Simulation summary

NaBiS2 in R-3m, (11-20) surface, 8.0 Å film; r2SCAN+D3(BJ); electron affinity (EA) 2.80 eV
Hf4ZrC5 in C2/m, (100) surface, 18.9 Å film; DFT-r2SCAN; density of electronic states g(E) within roughly 0.2 eV on either side of the Fermi level 0.296 states/eV per atom
NiTi5BSi2 in #38; DFT-PBEsol; a-axis lattice constant 3.324 Å; unit cell dimension b 11.27 Å; unit cell dimension c 6.477 Å; mass per unit volume 4.995 g/cc; average nearest-neighbor distance ⟨dNN⟩ 2.377 Å; average bond length from Si to its 9 closest atoms 2.571 Å
TiZrSi2O8 in #143; DFT-PBE; mass per unit volume 2.254 g/cc; average nearest-neighbor distance ⟨dNN⟩ 1.717 Å; a-axis lattice constant 5.343 Å; unit cell dimension c 9.632 Å; average bond length from Zr to its 4 closest atoms 1.961 Å; average bond length from Ti to its 4 closest atoms 1.815 Å
NbTaLiKO6 in #216; MS2 (remark: doubtful: it includes the strain energy of another functional's geometry); K2TaNbO6–Li2TaNbO6 mixing energy (Fm-3m endmembers as reference) 3.888 meV/atom
Zn2CaP2 in #164, (11-20) surface, 4.0 Å thick layer; DFT-HSE06; electron affinity (EA) 2.56 eV
LiSrSbS3 in P21/c, (001) surface, 12.1 Å film; HSE06@PBE; electron affinity (EA) 2.92 eV
Zn2PdPt in #47; DFT-PBEsol; a-axis lattice constant 2.844 Å; unit cell dimension b 3.404 Å; unit cell dimension c 5.697 Å; mass per unit volume 13.02 g/cc; average nearest-neighbor distance ⟨dNN⟩ 2.635 Å; closest atom–atom distance 2.635 Å
GaCu2Ba in #166, (11-20) surface, 4.3 Å thick layer; r2SCAN+D3(BJ); density of electronic states g(E) within roughly 0.2 eV on either side of the Fermi level 0.890 states/eV per atom
TiHfS4 in #65, (010) surface, 16.8 Å thick layer; DFT-HSE06; calculated Eg (direct) 0.958 eV
Zr2HfN3 in #164; SevenNet-0 (machine-learned potential); bulk modulus B 268 GPa
La2OS2 in #14; DFT-PBEsol; average bond length from S to its 4 closest atoms 2.927 Å
zinc blende AlP; PBE+D3(BJ); cell volume per atom 20.5 A^3/atom
orthorhombic perovskite NaSbO3, (100) surface, 11.0 Å thick layer; DFT (LDA) (remark: doubtful: it includes the strain energy of another functional's geometry); E_surf 1.49 J/m2
Sr4BaO5 in #71; MACE-MPA-0+D3(BJ) (machine-learned potential); lowest zone-center optical phonon frequency (negative if imaginary) 68.10 cm⁻¹
Ti3HfO8 in #8, bismuth dopant on a titanium site (site 1 of 3), 1 in every 9 substituted; DFT-PBEsol; a-axis lattice constant 10.72 Å; unit cell dimension b 3.881 Å; unit cell dimension c 7.704 Å; avg. dopant–NN distance (6 neighbors) 2.177 Å; per-atom volume change ΔV/V0 3.964 %